The reaction Ru(dmbd)(CO)2* + H2 → RuH(CO)2(dmbd·H)* on β-Si3N4(0001) with 6.0 OH and 6.0 NH per nm², carrying the product of Ru(dmbd)(CO)3 → Ru(dmbd)(CO)2* + CO (lateral cell area: 1.50 nm²) was studied in rev-vdW-DF2//r2SCAN+rVV10 (remark: not checked against measurements; a lower path may exist; the saddle may be that of another motion; the slab has a lower form), where its activation energy from the adsorbed state equals 0.77 eV and its transition-state energy referenced to the reactants at infinite separation equals 0.69 eV.
Within HSE06-D3(BJ)//r2SCAN+rVV10 with a ωB97M-V cluster correction, the etch step (*O)3SiF + COF2(g) → (*O)2SiF2 + *OCOF (COF2 breaking the Si-O back bond) on α-cristobalite SiO2(101) with 4.9 F per nm² (1.63 nm² cell) (remark: r2SCAN+rVV10 missed its lab check on barriers) is found to have an activation barrier relative to the adsorbed reactants of 2.09 eV, a ΔE‡ measured from the separated reactants of 1.85 eV, an Ea,rev of 1.55 eV and an effective barrier (largest energy rise from an earlier to a later state along the pathway) of 2.09 eV.